Simulation summary

r2SCAN+D3(BJ) predicts that WAsI (Pm) has a density of states within about 0.4 eV of the Fermi level of 0.444 states/eV per atom.

DFT (PBE) predicts that GeTaCSn (P3m1, #156) has a density of states within about 0.4 eV of the Fermi level of 0.477 states/eV per atom.

DFT (PBE) gives RuCr₂NbCN (Pm, #6) (under biaxial strain of -1% in the (001) plane) a density of states within about 0.4 eV of the Fermi level of 0.694 states/eV per atom, an energy relative to the unstrained cell of 3.191 meV/atom and a mean in-plane stress, positive in tension of -4.464 GPa.

WC gives V₂STe₂ (P6̄m2, #187) (NSP calculation) a density of states within about 0.4 eV of the Fermi level of 1.034 states/eV per atom.

rev-vdW-DF2 predicts that ReMo₃S₈ (Pmm2, #25) (uniaxial [001] strain of +0.5%) has a density of states within about 0.4 eV of the Fermi level of 0.237 states/eV per atom.

r2SCAN meta-GGA predicts that LiMn2O4 (Fd-3m) has a density of states within about 0.4 eV of the Fermi level of 0.306 states/eV per atom, a spin polarisation near the Fermi level of -76.58 % and a largest spin moment on one atom of 2.414 μB.

DFT (PBE) predicts that B₇N₆Sb (I4̄m2, #119) has a density of states within about 0.4 eV of the Fermi level of 0.073 states/eV per atom.

DFT-LDA predicts that V₄TiSi₃ (I4/mcm, #140) (+2.4% biaxial strain parallel to (001), zero out-of-plane strain) (remark: doubtful: the average over energy may be far from the value at the Fermi level itself, and can even change the other way) has a density of states within about 0.4 eV of the Fermi level of 0.812 states/eV per atom.

DFT-LDA predicts that In₃B₅N₈ (P3m1, #156) has a density of states within about 0.4 eV of the Fermi level of 0.253 states/eV per atom.

DFT (PBEsol) gives Nb₅Ta₃N₈ (P3m1, #156) a density of states within about 0.4 eV of the Fermi level of 0.105 states/eV per atom.

DFT (PBEsol) gives Co₈SiGe₃ (Imm2, #44) a density of states within about 0.4 eV of the Fermi level of 1.159 states/eV per atom.

DFT (PBEsol) predicts that Al₃Ga₃Pd₄La₂ (P6/mmm, #191) (under biaxial strain of +1% in the (101̄0) plane) has a density of states within about 0.4 eV of the Fermi level of 0.434 states/eV per atom, an energy relative to the unstrained cell of 2.209 meV/atom and a mean in-plane stress, positive in tension of 2.008 GPa.

r2SCAN+D3(BJ) predicts that Ag3CuIn8 (C222) (remark: doubtful) has a density of states within about 0.4 eV of the Fermi level of 0.297 states/eV per atom.

DFT (PBEsol) predicts that SnGe₃ (Cm, #8) (under +3% shear between [001] and [100]) has a density of states within about 0.4 eV of the Fermi level of 0.109 states/eV per atom, an energy relative to the unstrained cell of 2.200 meV/atom and a shear stress of 0.909 GPa.

PBE+U predicts that NiNaO₂ (Cmcm, #63) (NSP calculation) (remark: doubtful: the average over energy may be far from the value at the Fermi level itself, and can even change the other way) has a density of states within about 0.4 eV of the Fermi level of 0.592 states/eV per atom.

DFT (PBEsol) gives Pt₆CoNi (P4mm, #99) (remark: not the ground state) a density of states within about 0.4 eV of the Fermi level of 1.433 states/eV per atom and a largest spin moment on one atom of 2.034 μB.

DFT-LDA predicts that Ni₈PtFe₂Mn (P4mm, #99) has a density of states within about 0.4 eV of the Fermi level of 1.022 states/eV per atom, a spin polarisation near the Fermi level of -30.35 % and a largest spin moment on one atom of 3.119 μB.

r2SCAN meta-GGA gives MnFe2Ni9 (Cmmm) a density of states within about 0.4 eV of the Fermi level of 0.536 states/eV per atom, a spin polarisation near the Fermi level of -45.94 % and a largest spin moment on one atom of 3.607 μB.

DFT (PBE) gives VTa₂C₃ (C2/c, #15) (under +3.38% shear between [100] and [010]) a density of states within about 0.4 eV of the Fermi level of 0.434 states/eV per atom.

DFT (PBEsol) gives Mo₂HfN₃ (Cm, #8) a density of states within about 0.4 eV of the Fermi level of 0.293 states/eV per atom and an energy relative to the C2/m order with 33% unlike pairs of -29.05 meV/atom.